DFT results

Task: estimate the DD-PBE0 on HSE06 geometries result for the Hᵢ-Sc_Hf associate in baddeleyite-type HfO₂ (spin-1/2 center with charge -1 and roughly C1 symmetry) (remark: this charge is never the stable one).
Answer: N↑ − N↓ summed over all H atoms 0.17 electrons, N↑ − N↓ summed over all Hf atoms 0.50 electrons, N↑ − N↓ summed over all O atoms 0.32 electrons and N↑ − N↓ summed over all Sc atoms 0.01 electrons